formula, case, method, remark, result
amorphous In-Zn-O with In:Zn = 1:2, "In atom (bonded to 5 O; 2.45 Å from the defect) at an O vacancy holding one H (charge -1; as H on metal; the missing O was bonded to 3 In and 1 Zn; nearest metals In at 2.2 Å, In at 2.2 Å, Zn at 2.3 Å, In at 2.3 Å and In at 3.1 Å)", LAK on r2SCAN geometries, "such values missed their lab check, which had only other elements; a learned potential made the glass; it may ionize in a larger cell; metals trap two of the electrons, and in HSE06 such forms are almost never as stable as charge +1", quadrupole coupling constant C_Q of ¹¹⁵In 201 MHz
amorphous In-Ga-Zn oxide (In:Ga:Zn = 3:2:1), "Ga atom (neighbours O at 1.84, 1.90, 1.93 and 1.95 Å; H at 1.69 Å; nearest metal Zn at 2.93 Å; 1.69 Å from the defect) at an O vacancy with one H 6.8 Å away (charge +1; as H on metal; the missing O was bonded to 2 In, 1 Ga and 1 Zn; the metals nearest to the vacant site are Zn at 1.9 Å, In at 1.9 Å, Ga at 2.3 Å, In at 2.5 Å and In at 3.4 Å)", DFT (r2SCAN), such values missed their lab check; a learned potential made the glass; includes a lasting rearrangement of the glass, C_Q (e²qQ/h) of ⁷¹Ga -12.3 MHz; EFG asymmetry parameter η 0.69
P penetration into hexagonal MoSi2 through its Si-terminated (10-11) surface, "1.4 P atoms/nm², from its most stable site on the surface to that up to 2.15 Å deep", RPBE on rescaled rev-vdW-DF2 geometries, not checked against measurements; the saddle leads to a state with a displaced host atom, overall electronic energy barrier (w/o ZPVE) 4.50 eV
wurtzite GaN with Ca on 4.17% of the cation sites and Ge on 4.17% of the cation sites, "stress-free, one quasi-random Ga44Ca2Ge2N48 cell", DFT (r2SCAN), the same calculation in r2SCAN+rVV10 missed its lab check, optical dielectric constant normal to the c-axis 5.43; ε_zz^∞ (z ∥ c) 5.58
β-Si3N4, "germanium at the silicon position adjacent to boron at the silicon position, charge 0, spin 1/2, about Cs symmetry, nucleus: Si with 4 N at 1.73 to 1.76 Å, 3.22 Å from the atom with the most spin, mean of 2 alike", DD-PBE0 on HSE06 geometries, the isotropic part lacks core polarization, ²⁹Si isotropic hyperfine coupling constant 4.42 MHz; ²⁹Si anisotropic hyperfine parameter b (with A∥ = a + 2b) -0.57 MHz
beta-Ga2O3, "sulfur at the oxygen position adjacent to iron at the gallium position, charge 0, spin 5/2, on the O site with 3 Ga at a mean 1.91 Å and the Ga site with 6 O at a mean 2.00 Å, about C1 symmetry", DD-PBE0 on HSE06 geometries, -, total iron spin population 4.26 electrons; total gallium spin population 0.04 electrons; total oxygen spin population 0.56 electrons; total sulfur spin population 0.13 electrons
bare Al(111), "surface Al atom (bonded to 7 Al, and to O and C of the adsorbate; 0.3 Å above the adsorbate-free surface's top heavy atom) beside reacted CO2 (split into O (on Al) and CO (on Al)), coverage 0.91 per nm²", r2SCAN+rVV10, other products may be lower, shortest Al-Al bond distance 2.82 angstrom; Al-Al bond length (max) 3.01 angstrom; length of the Al-O bond to the adsorbed species 1.84 angstrom; length of the Al-C bond to the adsorbed species 2.04 angstrom
individual zinc adatom on the surface of monolayer 1T-PtS2, -, HSE06+D3(BJ)//r2SCAN+rVV10, the same calculation in r2SCAN+rVV10 missed its lab check on metal adatoms, "adatom adsorption energy E_ads (gas-phase atom as zero, negative if bound) -0.281 eV"